DFT results

Calculations on ordered Sn₀.₅Si₀.₅C₃ (space group Amm2) (uniaxial [010] strain of -2%) with r2SCAN+rVV10 yield an average volume per atom of 15.5 A^3/atom.

Calculations on Mo₂ReS₄Se₂ (space group Cm) ((001) biaxial strain, ε = -1.5%) with r2SCAN+D3(BJ) yield a unit-cell parameter a of 12.40 angstrom, a unit cell dimension b of 3.190 angstrom, a lattice parameter c of 9.668 angstrom, a calculated density of 6.682 g/cm3, an average nearest-neighbor distance ⟨dNN⟩ of 2.412 angstrom and a d_min(Se–first shell) of 2.525 angstrom.

With r2SCAN, we obtain for Ge₅Si₄C (space group Imm2) (at 2.5 GPa) a unit-cell parameter a of 3.727 angstrom, a unit cell dimension b of 3.771 angstrom, a lattice parameter c of 26.62 angstrom, a calculated density of 4.328 g/cm3, an average nearest-neighbor distance ⟨dNN⟩ of 2.269 angstrom and a d_min(Ge–first shell) of 2.167 angstrom.

With PBEsol+DMFT, we obtain for PtCo₃Ga₄ (space group R3) a largest long-lived d-shell local moment in the paramagnetic state of 0.398 μB, a maximum instantaneous local moment of a d shell of 1.434 μB and a quasiparticle mass renormalization of 1.653.

With r2SCAN, we obtain for CsLaGe₂O₆ (space group P4/mmm) (fixed CsLaSn₂O₆ cell) a DOS near EF (about ±0.2 eV) of 0.205 states/eV per atom.

Calculations on Zr₂NiSi₃ (space group P6₃/mmc) with r2SCAN yield an average volume per atom of 14.6 A^3/atom.

With r2SCAN, we obtain for Tl₂AlF₆ (space group C2/m) a ΔHf of -2.75 eV/atom.

With HSEsol, we obtain for CsLaSi₂O₆ (space group P4/mmm) a theoretical smallest valence-to-conduction band gap at the same k-point of 2.969 eV.

With HSE06, we obtain for Cs₄K₂SbP (space group P-6m2) (uniaxial [0001] strain of +1%) a theoretical electronic band gap of 0.69 eV.

Calculations on NiAu₈ (space group I4/mmm) with r2SCAN yield a DOS near EF (about ±0.2 eV) of 0.374 states/eV per atom.

Calculations on tetragonal caesium superoxide (+2.4% biaxial strain in (001), no Poisson relaxation) with PET-OMat-S (machine-learned potential) yield a lowest zone-centre optic mode frequency (negative when imaginary) of 78.10 1/cm.

With r2SCAN, we obtain for La₂PtBi₂ (space group P6₃/mmc) a theoretical electronic band gap of 0.00 eV.